Relaxed structures from a DFT study of Si on B's site beside an adatom of H in free-standing monolayer h-BN

They can include metastable forms and reference structures, such as a clean host or a free molecule. Learned potentials proposed many of the starting structures, and made any amorphous part.

A slab (B80HN81Si, charge +1, net moment 1 μB), relaxed in HSE06:
163
Lattice="22.4557 0 0 -11.2278 19.4472 0 0 0 16" pbc="T T F"
H 10.398 18.967 6.964
N 9.951 18.71 7.848
B 7.494 0.002 8.049
B 9.982 0.002 8.002
B 12.47 0.003 7.985
B 14.956 0.006 7.983
B 17.432 0.011 7.99
B 19.878 0.036 7.974
N 7.486 1.441 8.046
N 9.979 1.442 7.992
N 12.472 1.443 7.977
N 14.965 1.444 7.982
N 17.459 1.447 8.005
B 8.733 2.163 8.009
B 11.224 2.163 7.979
B 13.714 2.166 7.976
B 16.203 2.171 7.992
B 18.692 2.181 8.047
N 8.732 3.601 7.997
N 11.225 3.602 7.971
N 13.719 3.604 7.973
N 16.212 3.606 7.993
N 18.706 3.611 8.036
B -2.509 4.348 8.045
B 7.487 4.322 8.016
B 9.979 4.322 7.977
B 12.47 4.324 7.97
B 14.961 4.327 7.981
B 17.453 4.333 8.006
N -2.5 5.776 8.016
N 4.991 5.762 8.038
N 7.485 5.761 7.994
N 9.979 5.761 7.97
N 12.473 5.762 7.969
N 14.967 5.764 7.981
N 17.461 5.768 7.996
B -3.75 6.494 8.003
B -1.249 6.495 8.032
B 3.749 6.489 8.039
B 6.24 6.482 8.002
B 8.733 6.48 7.975
B 11.225 6.481 7.967
B 13.718 6.483 7.975
B 16.212 6.487 7.989
N -3.745 7.929 8.002
N -1.247 7.929 8.017
N 1.25 7.928 8.026
N 3.745 7.925 8.009
N 6.238 7.921 7.983
N 8.732 7.92 7.968
N 11.227 7.92 7.968
N 13.721 7.922 7.979
N 16.216 7.924 7.991
B -4.993 8.646 7.999
B -2.496 8.649 8.01
B 0.002 8.65 8.02
B 2.499 8.647 8.012
B 4.993 8.643 7.991
B 7.486 8.638 7.972
B 9.98 8.637 7.968
B 12.474 8.639 7.976
B 14.968 8.642 7.988
N -4.989 10.084 8.005
N -2.494 10.086 8.013
N 0.002 10.087 8.016
N 2.497 10.086 8.004
N 4.991 10.083 7.983
N 7.486 10.08 7.97
N 9.98 10.079 7.971
N 12.476 10.079 7.982
N 14.971 10.081 7.993
B -6.236 10.8 8.002
B -3.741 10.805 8.012
B -1.246 10.807 8.017
B 1.25 10.806 8.011
B 3.744 10.803 7.993
B 6.238 10.797 7.976
B 8.733 10.794 7.972
B 11.228 10.793 7.981
B 13.724 10.796 7.992
N -6.234 12.24 8.008
N -3.739 12.244 8.017
N -1.245 12.246 8.02
N 1.25 12.246 8.011
N 3.745 12.245 7.992
N 6.237 12.24 7.977
N 8.734 12.238 7.978
N 11.229 12.237 7.994
N 13.726 12.238 8.001
B 7.483 12.949 7.978
B 9.982 12.946 7.991
B 12.479 12.948 8.01
B -7.479 12.952 8.01
B -4.985 12.961 8.017
B -2.492 12.965 8.021
B 0.002 12.966 8.017
B 2.496 12.965 8.001
B 4.99 12.96 7.983
N -7.476 14.394 8.025
N -4.984 14.402 8.027
N -2.491 14.405 8.024
N 0.003 14.407 8.015
N 2.498 14.407 7.998
N 4.992 14.405 7.98
N 7.482 14.395 7.979
N 9.983 14.396 8.005
N 12.48 14.394 8.042
B -6.227 15.118 8.043
B -3.736 15.124 8.03
B -1.244 15.126 8.019
B 1.248 15.126 8.005
B 3.741 15.124 7.986
B 6.233 15.116 7.972
B 8.726 15.091 7.989
N 8.725 16.546 7.966
N -3.737 16.565 8.038
N -1.244 16.567 8.015
N 1.249 16.567 8
N 3.743 16.567 7.983
N 6.237 16.566 7.961
B 9.97 17.197 7.975
B -2.489 17.287 8.025
B 0.001 17.288 8.003
B 2.491 17.288 7.989
B 4.98 17.287 7.975
B 7.469 17.277 7.953
N -2.492 18.728 8.021
N 0 18.728 7.994
N 2.491 18.729 7.984
N 4.98 18.729 7.983
N 7.464 18.73 7.966
N 19.957 1.449 8.099
B 6.242 2.164 8.091
N -1.258 3.633 8.118
N 6.238 3.601 8.065
B 0.004 4.347 8.141
B 2.508 4.34 8.148
B 4.995 4.324 8.087
N 0.001 5.774 8.071
N 2.499 5.77 8.073
B 1.253 6.494 8.057
B -8.717 15.1 8.053
B 11.235 15.097 8.051
N -8.711 16.541 8.127
N -6.227 16.561 8.082
N 11.234 16.558 8.103
B -4.977 17.285 8.069
N -4.981 18.726 8.084
B 5.012 0.002 8.156
N 4.992 1.442 8.171
B -1.265 2.223 8.249
B 3.751 2.166 8.246
N 1.255 3.625 8.213
N 3.745 3.602 8.166
B -7.462 17.277 8.151
N -7.461 18.721 8.221
B -9.935 17.24 8.255
N 2.496 1.441 8.4
B 1.268 2.211 8.394
B -8.679 19.44 8.399
N -0.021 1.559 8.537
N -9.889 18.65 8.541
Si 11.147 19.402 9.036

A slab (B80HN81Si, charge +1, net moment 1 μB), relaxed in HSE06:
163
Lattice="22.4557 0 0 -11.2278 19.4472 0 0 0 16" pbc="T T F"
B 9.981 0.002 6.916
B 12.473 0.002 6.925
N 9.98 1.442 6.916
N 12.476 1.442 6.922
B 8.733 2.163 6.938
B 11.227 2.163 6.91
B 13.719 2.164 6.949
N 8.733 3.602 6.928
N 11.228 3.602 6.903
N 13.723 3.602 6.934
B 9.98 4.322 6.905
B 12.473 4.323 6.908
N 7.486 5.762 6.926
N 9.98 5.762 6.896
N 12.475 5.762 6.897
N 14.97 5.761 6.93
B 6.24 6.482 6.934
B 8.733 6.482 6.903
B 11.227 6.482 6.892
B 13.721 6.482 6.904
B 16.216 6.483 6.938
N -3.744 7.922 6.929
N -1.248 7.922 6.944
N 1.248 7.922 6.941
N 3.744 7.923 6.926
N 6.239 7.922 6.91
N 8.733 7.922 6.899
N 11.228 7.923 6.895
N 13.722 7.922 6.898
N 16.217 7.921 6.91
B -4.992 8.643 6.908
B -2.496 8.644 6.918
B 0.001 8.644 6.923
B 2.497 8.644 6.917
B 4.992 8.643 6.91
B 7.486 8.641 6.905
B 9.981 8.641 6.904
B 12.475 8.641 6.903
B 14.969 8.642 6.903
N -4.991 10.083 6.895
N -2.495 10.083 6.889
N 0.001 10.083 6.89
N 2.497 10.084 6.893
N 4.992 10.084 6.902
N 7.487 10.083 6.917
N 9.981 10.083 6.93
N 12.475 10.084 6.927
N 14.969 10.084 6.909
B -6.238 10.802 6.908
B -3.743 10.804 6.889
B -1.247 10.804 6.882
B 1.248 10.804 6.886
B 3.744 10.803 6.898
B 6.238 10.8 6.92
B 8.734 10.799 6.944
B 13.722 10.801 6.936
N -6.239 12.244 6.928
N -3.743 12.244 6.89
N -1.247 12.245 6.874
N 1.249 12.245 6.881
N 3.745 12.245 6.908
N 6.239 12.244 6.95
B -4.99 12.963 6.919
B -2.495 12.965 6.884
B 0.001 12.965 6.877
B 2.496 12.964 6.899
B 4.99 12.962 6.945
N -4.991 14.405 6.945
N -2.495 14.406 6.893
N 0.002 14.406 6.883
N 2.498 14.407 6.915
B -3.741 15.125 6.926
B -1.247 15.126 6.889
B 1.248 15.126 6.901
N -3.742 16.567 6.945
N -1.247 16.567 6.898
N 1.25 16.568 6.911
B -2.493 17.287 6.922
B 0 17.288 6.903
B 2.493 17.288 6.949
N -2.494 18.728 6.932
N 0.001 18.728 6.908
B 7.491 0.002 6.978
B 14.961 0.004 7.01
N 7.485 1.442 6.981
N 14.971 1.442 7.003
B 6.241 2.164 7.042
N 6.238 3.602 7.013
N 16.217 3.601 7.025
B 4.995 4.323 7.041
B 7.487 4.322 6.952
B 14.966 4.324 6.959
N -2.498 5.764 7.04
N 2.498 5.766 7.027
N 4.991 5.761 6.977
N 17.465 5.759 6.986
B -3.747 6.486 6.981
B -1.249 6.487 7.014
B 1.251 6.487 7.008
B 3.747 6.486 6.974
B 11.228 10.799 6.955
N 8.734 12.244 6.998
N 11.227 12.244 7.021
N 13.72 12.245 6.983
B -7.484 12.959 6.98
B 7.484 12.955 7.005
N -7.485 14.402 7.039
N 4.993 14.407 6.986
B -6.234 15.122 7.015
B 3.741 15.125 6.962
N 3.745 16.568 6.988
B -4.984 17.286 7.012
N -4.985 18.728 7.031
N 2.495 18.728 6.955
B 5.008 0.003 7.135
N 4.992 1.442 7.146
B 16.21 2.167 7.066
N 3.745 3.601 7.144
B 2.507 4.335 7.132
B 17.46 4.325 7.053
N 0 5.765 7.065
B 9.981 12.954 7.062
B 12.475 12.958 7.05
N 7.485 14.401 7.082
B 6.234 15.118 7.07
N -6.235 16.564 7.067
N 6.239 16.566 7.146
B 4.982 17.287 7.072
N 4.986 18.728 7.085
B 17.437 0.008 7.203
N 17.463 1.442 7.188
B 3.752 2.166 7.246
N 1.256 3.621 7.247
N 18.711 3.599 7.165
B -2.504 4.337 7.154
B 0.002 4.338 7.199
N 9.981 14.402 7.184
N 12.473 14.404 7.162
B -8.724 15.11 7.152
B 8.726 15.097 7.201
B -7.469 17.28 7.2
N -7.464 18.724 7.248
B 18.698 2.172 7.28
N -1.257 3.619 7.275
B 11.23 15.107 7.277
N -8.722 16.549 7.274
B 7.463 17.273 7.31
N 8.722 16.545 7.378
N 7.462 18.727 7.378
N 2.502 1.444 7.457
N 19.953 1.443 7.524
B -1.258 2.219 7.534
B 1.271 2.214 7.485
N 11.226 16.558 7.522
B -9.935 17.247 7.533
B -8.674 19.441 7.485
B 19.859 0.03 7.632
B 9.956 17.184 7.631
N -0.001 1.566 7.769
N -9.872 18.663 7.768
N 9.805 18.626 8.198
Si 0.122 0.07 8.537
H 9.426 18.406 9.126

A slab (B80HN81Si), relaxed in HSE06:
163
Lattice="22.4557 0 0 -11.2278 19.4472 0 0 0 16" pbc="T T F"
B 9.981 0.001 6.543
B 12.475 0.001 6.545
B -4.991 8.643 6.537
B -2.496 8.643 6.531
B 0 8.643 6.531
B 2.496 8.643 6.534
B 4.991 8.643 6.543
N -4.991 10.083 6.516
N -2.495 10.083 6.496
N 0 10.083 6.491
N 2.495 10.083 6.498
N 4.991 10.083 6.523
B -6.238 10.803 6.536
B -3.743 10.804 6.5
B -1.248 10.804 6.483
B 1.248 10.804 6.484
B 3.743 10.804 6.504
B 6.238 10.803 6.545
N -3.743 12.244 6.496
N -1.248 12.244 6.47
N 1.248 12.244 6.47
N 3.743 12.244 6.5
B -4.99 12.964 6.531
B -2.495 12.965 6.483
B 0 12.965 6.468
B 2.495 12.965 6.485
B 4.99 12.964 6.538
N -2.495 14.405 6.49
N 0 14.405 6.47
N 2.495 14.405 6.493
B -3.742 15.125 6.531
B -1.248 15.126 6.483
B 1.248 15.126 6.485
B 3.742 15.125 6.537
N -1.248 16.566 6.498
N 1.248 16.566 6.5
B -2.495 17.287 6.533
B 0 17.287 6.504
B 2.495 17.287 6.538
N 0 18.727 6.523
B 7.488 0.001 6.615
B 14.967 0.001 6.62
N 7.485 1.441 6.631
N 9.98 1.441 6.559
N 12.476 1.441 6.56
N 14.971 1.441 6.634
B 8.732 2.161 6.592
B 11.228 2.161 6.559
B 13.724 2.161 6.593
N 8.733 3.601 6.592
N 11.228 3.601 6.564
N 13.723 3.601 6.592
B 7.485 4.321 6.618
B 9.98 4.322 6.572
B 12.476 4.322 6.572
B 14.971 4.321 6.616
N 4.99 5.761 6.631
N 7.485 5.762 6.592
N 9.98 5.762 6.568
N 12.475 5.762 6.566
N 14.97 5.762 6.588
N 17.465 5.761 6.628
B -3.745 6.485 6.612
B -1.249 6.485 6.634
B 1.249 6.485 6.635
B 3.745 6.485 6.615
B 6.238 6.481 6.592
B 8.733 6.482 6.572
B 11.228 6.482 6.564
B 13.723 6.482 6.568
B 16.218 6.481 6.587
N -3.744 7.923 6.551
N -1.248 7.923 6.555
N 1.248 7.923 6.556
N 3.744 7.924 6.555
N 6.238 7.922 6.559
N 8.733 7.923 6.564
N 11.228 7.923 6.566
N 13.723 7.923 6.559
N 16.218 7.922 6.552
B 7.486 8.643 6.558
B 9.98 8.643 6.571
B 12.475 8.643 6.568
B 14.97 8.643 6.551
N 7.486 10.084 6.559
N 9.981 10.084 6.591
N 12.475 10.084 6.587
N 14.97 10.084 6.551
B 8.733 10.804 6.592
B 11.228 10.804 6.615
B 13.722 10.804 6.585
N -6.238 12.243 6.55
N 6.237 12.243 6.559
N 8.734 12.245 6.634
N 13.722 12.245 6.627
B -7.484 12.962 6.611
B 7.484 12.961 6.62
N -4.99 14.405 6.554
N 4.99 14.405 6.562
B -6.236 15.123 6.633
B 6.236 15.123 6.642
N -3.742 16.566 6.556
N 3.742 16.566 6.562
B -4.987 17.286 6.634
B 4.987 17.286 6.642
N -2.494 18.727 6.555
N 2.494 18.727 6.559
B 6.237 2.161 6.702
B 16.218 2.161 6.704
N 6.238 3.602 6.677
N 16.218 3.601 6.677
B 4.99 4.321 6.702
B 17.465 4.321 6.701
N -2.498 5.767 6.665
N 0 5.767 6.688
N 2.498 5.767 6.666
N 11.228 12.244 6.676
B 9.981 12.965 6.704
B 12.475 12.965 6.7
N -7.482 14.4 6.664
N 7.482 14.4 6.673
N -6.233 16.563 6.688
N 6.233 16.563 6.697
N -4.984 18.727 6.666
N 4.984 18.727 6.673
B 5.003 0 6.786
B 17.452 0 6.791
N 4.992 1.442 6.806
N 17.464 1.442 6.81
N 3.745 3.602 6.806
N 18.711 3.602 6.806
B -2.502 4.333 6.785
B 0 4.334 6.833
B 2.502 4.333 6.786
N 9.98 14.403 6.809
N 12.475 14.403 6.806
B -8.726 15.114 6.785
B 8.726 15.114 6.791
B -7.474 17.28 6.833
B 7.474 17.28 6.84
B 3.744 2.161 6.913
B 18.712 2.162 6.915
N -1.256 3.624 6.899
N 1.257 3.624 6.898
B 11.228 15.124 6.915
N -8.717 16.547 6.899
N 8.717 16.547 6.904
N -7.461 18.723 6.898
N 7.461 18.723 6.904
N 2.504 1.445 7.129
N 19.952 1.446 7.131
N 11.228 16.556 7.131
B -1.261 2.209 7.155
B 1.261 2.209 7.154
B -9.945 17.251 7.155
B 9.945 17.251 7.157
B -8.684 19.434 7.154
B 8.685 19.435 7.157
N 0 1.58 7.421
N -9.859 18.657 7.421
N 9.86 18.657 7.423
Si 0.001 0 8.048
H 0.002 0.001 9.532

A slab (B80HN81Si, charge -1, net moment 1 μB), relaxed in r2SCAN+rVV10:
163
Lattice="22.4948 0 0 -11.2474 19.4811 0 0 0 16" pbc="T T F"
B 9.999 0.001 6.544
B 12.497 0.001 6.543
N 13.747 7.936 6.549
N 16.246 7.936 6.548
B -5 8.658 6.537
B -2.5 8.659 6.537
B 0.001 8.659 6.543
B 2.501 8.659 6.548
B 14.996 8.658 6.544
N -4.999 10.101 6.519
N -2.499 10.101 6.503
N 0 10.101 6.503
N 2.5 10.101 6.514
N 5 10.101 6.535
N 14.996 10.101 6.548
B -6.249 10.821 6.536
B -3.749 10.822 6.504
B -1.249 10.823 6.491
B 1.25 10.823 6.496
B 3.75 10.822 6.518
N -3.749 12.265 6.502
N -1.249 12.265 6.479
N 1.25 12.265 6.484
N 3.75 12.265 6.514
B -4.998 12.986 6.535
B -2.499 12.987 6.489
B 0.001 12.987 6.477
B 2.5 12.987 6.497
B 4.999 12.986 6.547
N -2.499 14.43 6.498
N 0 14.43 6.481
N 2.5 14.43 6.505
B -3.748 15.151 6.537
B -1.249 15.152 6.491
B 1.25 15.152 6.494
B 3.749 15.151 6.545
N -1.249 16.595 6.506
N 1.25 16.595 6.508
B -2.498 17.317 6.54
B 0.001 17.317 6.51
B 2.499 17.317 6.542
N 0 18.76 6.526
B 7.503 0.001 6.618
B 14.993 0.001 6.616
N 7.498 1.444 6.633
N 9.998 1.444 6.556
N 12.498 1.444 6.554
N 14.997 1.444 6.628
B 8.748 2.165 6.588
B 11.248 2.165 6.551
B 13.747 2.165 6.584
N 8.748 3.608 6.587
N 11.248 3.608 6.554
N 13.747 3.608 6.58
B 7.499 4.33 6.615
B 9.998 4.33 6.562
B 12.497 4.33 6.558
B 14.996 4.329 6.605
N 5 5.771 6.639
N 7.499 5.772 6.59
N 9.998 5.772 6.557
N 12.497 5.772 6.552
N 14.997 5.772 6.578
N 17.496 5.771 6.625
B -3.752 6.497 6.613
B -1.251 6.497 6.641
B 1.252 6.497 6.645
B 3.752 6.497 6.625
B 6.25 6.493 6.594
B 8.749 6.494 6.565
B 11.248 6.494 6.55
B 13.747 6.494 6.555
B 16.246 6.493 6.579
N -3.75 7.937 6.555
N -1.25 7.937 6.565
N 1.251 7.937 6.57
N 3.751 7.938 6.569
N 6.25 7.936 6.565
N 8.749 7.936 6.56
N 11.248 7.937 6.555
B 5.001 8.659 6.553
B 7.5 8.658 6.559
B 9.998 8.658 6.563
B 12.497 8.658 6.557
N 7.5 10.101 6.563
N 9.998 10.101 6.586
N 12.497 10.101 6.58
B 6.249 10.821 6.552
B 8.749 10.822 6.591
B 11.248 10.822 6.609
B 13.746 10.822 6.581
N -6.248 12.264 6.553
N 6.249 12.264 6.568
N 8.749 12.265 6.634
N 13.746 12.266 6.625
B -7.497 12.983 6.612
B 7.497 12.983 6.622
N -4.998 14.429 6.561
N 4.999 14.429 6.571
B -6.246 15.149 6.637
B 6.246 15.148 6.645
N -3.748 16.595 6.563
N 3.749 16.595 6.568
B -4.995 17.316 6.64
B 4.995 17.315 6.642
N -2.498 18.76 6.56
N 2.498 18.76 6.56
B 6.25 2.166 6.703
B 16.246 2.165 6.697
N 6.25 3.608 6.679
N 16.246 3.608 6.669
B 5.001 4.329 6.706
B 17.495 4.329 6.695
N -2.502 5.777 6.668
N 0 5.778 6.697
N 2.503 5.778 6.677
N 11.248 12.265 6.672
B 9.999 12.986 6.701
B 12.497 12.986 6.697
N -7.495 14.425 6.667
N 7.496 14.425 6.675
N -6.244 16.592 6.693
N 6.244 16.592 6.697
N -4.992 18.759 6.671
N 4.993 18.759 6.671
B 5.013 0 6.788
B 17.482 0 6.786
N 5.002 1.444 6.809
N 17.494 1.444 6.804
N 3.752 3.609 6.812
N 18.744 3.609 6.804
B -2.507 4.341 6.785
B 0 4.343 6.837
B 2.507 4.341 6.792
N 9.998 14.427 6.807
N 12.497 14.427 6.804
B -8.741 15.139 6.785
B 8.742 15.139 6.789
B -7.486 17.309 6.834
B 7.487 17.309 6.836
B 3.752 2.166 6.916
B 18.744 2.166 6.911
N -1.259 3.63 6.899
N 1.259 3.63 6.902
B 11.248 15.149 6.913
N -8.732 16.575 6.898
N 8.733 16.575 6.9
N -7.474 18.756 6.899
N 7.474 18.756 6.899
N 2.509 1.448 7.131
N 19.987 1.448 7.128
N 11.248 16.584 7.129
B -1.263 2.213 7.152
B 1.263 2.213 7.154
B -9.962 17.28 7.152
B 9.963 17.28 7.152
B -8.699 19.468 7.153
B 8.7 19.468 7.152
N 0 1.58 7.416
N -9.879 18.69 7.415
N 9.879 18.691 7.414
Si 0 -0.001 8.038
H 0 -0.002 9.523

A slab (B80HN81Si, charge -2), relaxed in r2SCAN+rVV10:
163
Lattice="22.4948 0 0 -11.2474 19.4811 0 0 0 16" pbc="T T F"
B -2.5 8.658 6.547
B 0 8.658 6.546
B 2.5 8.658 6.547
N -4.999 10.101 6.535
N -2.499 10.101 6.518
N 0 10.101 6.514
N 2.5 10.101 6.519
N 4.999 10.101 6.537
B -3.749 10.822 6.52
B -1.25 10.822 6.507
B 1.25 10.822 6.508
B 3.75 10.822 6.523
N -3.749 12.265 6.517
N -1.25 12.265 6.497
N 1.25 12.265 6.499
N 3.749 12.265 6.521
B -4.998 12.986 6.544
B -2.499 12.987 6.506
B 0 12.987 6.496
B 2.5 12.987 6.51
N -2.499 14.43 6.513
N 0 14.43 6.5
N 2.499 14.43 6.518
B -3.748 15.151 6.545
B -1.249 15.152 6.509
B 1.25 15.152 6.512
N -1.249 16.595 6.521
N 1.25 16.595 6.525
B -2.498 17.316 6.549
B 0 17.316 6.527
N 0 18.76 6.542
B 7.502 0 6.616
B 9.999 0 6.557
B 12.497 0 6.56
B 14.993 0 6.624
N 7.498 1.443 6.63
N 9.998 1.443 6.569
N 12.498 1.443 6.572
N 14.997 1.443 6.637
B 8.748 2.165 6.596
B 11.248 2.165 6.569
B 13.747 2.165 6.6
N 8.748 3.607 6.595
N 11.248 3.607 6.574
N 13.747 3.607 6.599
B 7.499 4.329 6.617
B 9.998 4.329 6.579
B 12.497 4.329 6.58
B 14.997 4.329 6.621
N 5 5.771 6.628
N 7.499 5.771 6.593
N 9.998 5.772 6.574
N 12.497 5.772 6.576
N 14.997 5.771 6.597
N 17.496 5.771 6.632
B -3.751 6.496 6.617
B -1.251 6.496 6.634
B 1.251 6.496 6.633
B 3.752 6.496 6.614
B 6.249 6.493 6.593
B 8.748 6.493 6.576
B 11.248 6.493 6.572
B 13.747 6.493 6.578
B 16.246 6.493 6.595
N -3.75 7.937 6.565
N -1.25 7.937 6.566
N 1.25 7.937 6.566
N 3.75 7.937 6.564
N 6.249 7.936 6.565
N 8.749 7.936 6.569
N 11.248 7.936 6.573
N 13.747 7.936 6.569
N 16.246 7.936 6.565
B -5 8.658 6.552
B 5 8.658 6.553
B 7.499 8.657 6.564
B 9.998 8.658 6.575
B 12.497 8.658 6.575
B 14.996 8.657 6.563
N 7.499 10.101 6.565
N 9.998 10.101 6.592
N 12.497 10.101 6.591
N 14.996 10.101 6.563
B -6.249 10.821 6.55
B 6.249 10.821 6.554
B 8.749 10.822 6.593
B 11.248 10.822 6.614
B 13.746 10.822 6.59
N -6.248 12.264 6.561
N 6.248 12.264 6.566
N 8.749 12.265 6.629
N 13.746 12.265 6.625
B -7.497 12.983 6.611
B 4.999 12.986 6.55
B 7.497 12.983 6.617
N -4.998 14.429 6.563
N 4.998 14.429 6.571
B -6.246 15.149 6.63
B 6.247 15.149 6.638
B 3.749 15.151 6.552
N -3.748 16.594 6.566
N 3.748 16.594 6.574
B -4.995 17.316 6.632
B 2.499 17.316 6.554
B 4.996 17.315 6.641
N -2.497 18.76 6.567
N 2.498 18.759 6.572
B 6.249 2.165 6.693
B 16.247 2.165 6.7
N 6.25 3.608 6.67
N 16.246 3.608 6.676
B 5 4.328 6.692
B 17.496 4.328 6.698
N -2.502 5.777 6.662
N 0 5.777 6.681
N 2.503 5.777 6.659
N 11.248 12.265 6.668
B 9.999 12.987 6.693
B 12.497 12.987 6.69
N -7.495 14.425 6.657
N 7.495 14.425 6.664
N -6.244 16.592 6.679
N 6.244 16.592 6.688
N -4.992 18.759 6.66
N 4.993 18.759 6.669
B 5.012 0 6.769
B 17.483 0 6.778
N 5.001 1.444 6.79
N 17.494 1.444 6.798
N 3.751 3.608 6.789
N 18.744 3.608 6.795
B -2.506 4.34 6.774
B 0 4.341 6.816
B 2.507 4.34 6.77
N 9.998 14.428 6.791
N 12.497 14.428 6.788
B -8.742 15.14 6.767
B 8.742 15.14 6.773
B -7.487 17.31 6.813
B 7.488 17.31 6.821
B 3.751 2.165 6.893
B 18.745 2.165 6.9
N -1.258 3.629 6.879
N 1.259 3.629 6.876
B 11.248 15.15 6.893
N -8.733 16.576 6.874
N 8.733 16.576 6.881
N -7.474 18.756 6.875
N 7.475 18.756 6.883
N 2.508 1.447 7.104
N 19.987 1.447 7.11
B -1.262 2.212 7.132
B 1.263 2.211 7.129
N 11.248 16.585 7.105
B -9.963 17.281 7.128
B 9.963 17.281 7.132
B -8.7 19.468 7.128
B 8.701 19.468 7.135
N 0.001 1.579 7.393
N -9.879 18.691 7.391
N 9.88 18.69 7.398
Si 0.002 0 8.019
H 0.005 0.002 9.504

A slab (B80HN81Si, charge +2), relaxed in HSE06:
163
Lattice="22.4557 0 0 -11.2278 19.4472 0 0 0 16" pbc="T T F"
H 9.599 18.506 6.81
N 9.814 18.63 7.806
Si 0.057 0.033 8.033
B 19.812 0.049 8.332
N 0.001 1.617 8.273
B 9.949 17.133 8.333
N -9.827 18.639 8.272
B 2.61 0.01 8.539
N 19.946 1.457 8.454
B -1.297 2.269 8.455
B 1.314 2.255 8.539
N 11.235 16.545 8.455
B -9.911 17.189 8.456
N 2.513 1.45 8.592
N 8.714 16.533 8.563
B 7.449 17.266 8.633
N 7.447 18.727 8.562
B 18.678 2.191 8.711
N -1.263 3.648 8.687
N 1.268 3.645 8.739
B 11.237 15.08 8.713
N -8.7 16.529 8.689
N -7.437 18.723 8.74
B 17.419 0.015 8.769
N 17.459 1.449 8.804
B 3.777 2.181 8.808
N 18.708 3.611 8.836
B -2.519 4.364 8.836
B 0.007 4.367 8.781
N 9.984 14.396 8.806
N 12.482 14.395 8.839
B -8.707 15.083 8.839
B 8.722 15.077 8.771
N 6.237 16.566 8.815
B -7.442 17.27 8.783
B 5.038 0.008 8.891
N 5.003 1.446 8.906
N 3.754 3.609 8.906
B 2.527 4.359 8.89
N 0.004 5.777 8.938
N 7.485 14.396 8.902
B 6.232 15.112 8.911
N -6.223 16.562 8.94
B 4.976 17.288 8.911
N 4.982 18.731 8.901
B 14.956 0.009 9.005
N 14.972 1.446 9.024
B 6.258 2.171 9.026
B 16.202 2.176 8.953
N 16.217 3.607 9.01
B 5.009 4.333 9.025
B 17.452 4.337 8.974
N -2.499 5.778 8.973
N 2.507 5.778 9.003
B -1.248 6.503 9.002
B 1.259 6.502 9.015
N 8.738 12.243 9.026
N 11.232 12.241 9.012
B 7.486 12.948 9.006
B 9.985 12.943 8.955
B 12.482 12.945 8.977
N -7.473 14.393 8.976
N 4.997 14.408 9.016
B -6.22 15.115 9.005
B 3.743 15.126 9.049
N 3.748 16.57 9.016
B -4.967 17.287 9.018
N -4.97 18.729 9.005
B 7.507 0.007 9.08
B 12.475 0.007 9.124
N 7.493 1.445 9.088
N 12.48 1.445 9.136
B 8.743 2.168 9.139
B 13.719 2.17 9.101
N 6.246 3.606 9.064
N 13.726 3.606 9.127
B 7.497 4.329 9.131
B 14.965 4.33 9.097
N 4.999 5.766 9.087
N 14.972 5.765 9.136
N 17.465 5.767 9.057
B -3.751 6.499 9.056
B 3.76 6.498 9.078
B 6.249 6.488 9.139
B 16.214 6.489 9.123
N -3.742 7.929 9.126
N -1.244 7.929 9.094
N 1.254 7.929 9.097
N 3.751 7.93 9.128
B 5.001 8.648 9.149
B -2.494 8.652 9.134
B 0.006 8.653 9.12
B 2.505 8.652 9.131
N 4.997 10.087 9.148
N 7.492 10.085 9.136
N 9.985 10.084 9.129
N 12.479 10.084 9.138
B 3.75 10.807 9.147
B 6.244 10.8 9.124
B 8.738 10.796 9.102
B 11.233 10.794 9.099
B 13.727 10.797 9.125
N -6.232 12.242 9.128
N 3.75 12.248 9.127
N 6.243 12.244 9.075
N 13.727 12.242 9.06
B -7.475 12.949 9.059
B -4.982 12.961 9.136
B 2.5 12.967 9.139
B 4.994 12.961 9.076
N -4.983 14.405 9.097
N 2.503 14.41 9.114
B -3.731 15.125 9.123
B 1.252 15.129 9.139
N -3.734 16.568 9.1
N 1.255 16.571 9.128
B -2.483 17.29 9.133
B 0.006 17.291 9.148
B 2.494 17.291 9.076
N -2.485 18.731 9.13
N 0.007 18.731 9.149
N 2.498 18.732 9.075
B 9.99 0.006 9.15
N 9.986 1.445 9.158
B 11.232 2.168 9.161
N 8.739 3.605 9.156
N 11.232 3.605 9.176
B 9.987 4.327 9.179
B 12.476 4.327 9.167
N 7.492 5.765 9.156
N 9.985 5.765 9.189
N 12.479 5.765 9.182
B 8.741 6.485 9.179
B 11.232 6.484 9.19
B 13.723 6.486 9.171
N 6.245 7.926 9.157
N 8.739 7.925 9.176
N 11.232 7.924 9.183
N 13.726 7.925 9.179
N 16.22 7.925 9.159
B -4.991 8.648 9.158
B 7.493 8.643 9.162
B 9.986 8.641 9.168
B 12.478 8.641 9.172
B 14.971 8.644 9.172
N -4.986 10.086 9.175
N -2.49 10.087 9.173
N 0.006 10.088 9.163
N 2.502 10.088 9.156
N 14.974 10.084 9.161
B -6.233 10.801 9.159
B -3.738 10.806 9.178
B -1.242 10.809 9.177
B 1.254 10.809 9.165
N -3.737 12.247 9.174
N -1.241 12.248 9.186
N 1.255 12.249 9.168
B -2.488 12.967 9.178
B 0.006 12.968 9.176
N -2.489 14.408 9.164
N 0.008 14.409 9.168
B -1.24 15.129 9.166
N -1.24 16.57 9.158
